DFT results

We ran r2SCAN on a neutral N vacancy (VN) (site 1 of 6) in GaAl₂N₃ (Cm, No. 8) (36-atom cell) and found that its net spin magnetization integrated over the cell is 0.999 Bohr magnetons and its maximum atom-resolved spin moment is 0.157 Bohr magnetons.

We ran r2SCAN on a Bi atom occupying a Mg lattice site (BiMg) in Mg₃ZnO₄ (Pm3̄m, No. 221) (16.7% Bi) and found that its unit cell dimension a is 4.422 Å, its mean dopant–neighbour distance over the 6 closest atoms is 2.352 Å and its relative change in mean atomic volume is 14.86 %.

When Ni2AuSn (Fm-3m) is calculated with PBEsol, the unit cell dimension a is 6.102 Å, the volumetric mass density is 12.66 g/cc, the avg. NN distance r_NN is 2.642 Å and the minimum distance between any two atoms is 2.642 Å.

When Ga₂AlAs₂Sb (I4̄m2, No. 119) is calculated with HSE06, the calculated E_g is 0.91 eV.